When Si on B's site next to a vacancy of B in BN (F-43m) (charge -1, spin 1/2, about Cs symmetry, nucleus: N with 3 B at 1.52 Å, with the most spin) is calculated with PBEsol on HSE06 geometries, the a_iso(¹⁴N) is 35.5 MHz, the nitrogen-14 anisotropic hyperfine parameter (A∥ − a)/2 is 28.2 MHz, the e²Qq/h (¹⁴N) is 1.30 MHz and the spin-up minus spin-down electron count in the atom's Voronoi cell is 0.531 electrons.

We ran r²SCAN on HSE06 geometries on the (Hᵢ + Sc_{Al}) complex in w-aluminium nitride (charge 0, spin 1/2, about Cs symmetry, nucleus: N with 4 Al at 1.88 to 1.91 Å, 2.33 Å from the atom with the most spin) (remark: this charge is never the stable one; in a test radical the isotropic part was over 25% off the all-electron value) and found that its a_iso(¹⁴N) is 8.87 MHz and its nitrogen-14 anisotropic hyperfine parameter (A∥ − a)/2 is 3.20 MHz.

When Pb on Si's site in beta-Si3N4 (P63/m) (charge -1, spin 1/2, about Cs symmetry, nucleus: N with 2 Si at 1.65 to 1.66 Å and 1 Pb at 2.15 Å, 2.15 Å from the atom with the most spin, mean of 2 alike) is calculated with HSE06 (remark: this charge is never the stable one), the a_iso(¹⁴N) is 64.8 MHz, the nitrogen-14 anisotropic hyperfine parameter (A∥ − a)/2 is 9.46 MHz, the e²Qq/h (¹⁴N) is -1.83 MHz, the asymmetry of the EFG tensor is 0.15, the spin-up minus spin-down electron count in the atom's Voronoi cell is 0.184 electrons and the l = 0 projected spin population in the atom's PAW sphere is 0.023 electrons.

We ran HSE06 on Ge on Ga's site next to interstitial N in wurtzite GaN (P63mc) (charge +1, spin 1/2, about C1 symmetry, nucleus: N with 1 N at 1.33 Å and 2 Ga at 1.89 to 1.90 Å, part of the defect and with the most spin) and found that its a_iso(¹⁴N) is 21.3 MHz, its nitrogen-14 anisotropic hyperfine parameter (A∥ − a)/2 is 28.2 MHz, its e²Qq/h (¹⁴N) is -4.04 MHz, its asymmetry of the EFG tensor is 0.21, its spin-up minus spin-down electron count in the atom's Voronoi cell is 0.523 electrons and its l = 0 projected spin population in the atom's PAW sphere is 0.014 electrons.